{"formula": "Sc3ZrCu2", "sg": "No. 123", "case": "(001)-plane biaxial strain: +2.4%", "xc": "DFT-PBEsol", "lowest optical phonon at the zone centre (negative if imaginary) [cm⁻¹]": 91.75}
{"formula": "InAl4As2Sb3", "sg": "No. 8", "case": "+1% uniaxial strain parallel to [010]", "xc": "DFT-PBEsol", "lowest optical phonon at the zone centre (negative if imaginary) [cm⁻¹]": 40.72}
{"formula": "PtCu2Ga", "sg": "No. 123", "xc": "DFT-r2SCAN", "remark": "doubtful: differences from other cells or methods may come from unequal k-meshes, smearings or other settings", "lowest optical phonon at the zone centre (negative if imaginary) [cm⁻¹]": 110.8}
{"formula": "CsSrH2F", "sg": "No. 123", "case": "pressure: 1.5 GPa", "xc": "DFT-PBEsol", "lowest optical phonon at the zone centre (negative if imaginary) [cm⁻¹]": 43.31, "mean electronic relative permittivity": 3.123, "long-wavelength refractive index (mean over directions)": 1.767, "birefringence (extraordinary less ordinary index)": -0.009}
{"formula": "Zn3GaAlO6", "sg": "No. 160", "xc": "MACE-MPA-0 (machine-learned potential)", "lowest optical phonon at the zone centre (negative if imaginary) [cm⁻¹]": 63.66}
{"formula": "FeB-type HfSi", "sg": "No. 62", "case": "[010], [100] shear strain component = +2.25%", "xc": "PET-MAD-S 1.6 (machine-learned potential)", "lowest optical phonon at the zone centre (negative if imaginary) [cm⁻¹]": 107.0}
{"formula": "In2PdNi", "sg": "P4/mmm", "case": "+4.5% shear strain between [001] and [100]", "xc": "DFT-PBEsol", "lowest optical phonon at the zone centre (negative if imaginary) [cm⁻¹]": 44.59}
{"formula": "WC-type TaC", "sg": "P-6m2", "xc": "DFT-r2SCAN", "lowest optical phonon at the zone centre (negative if imaginary) [cm⁻¹]": 484.5}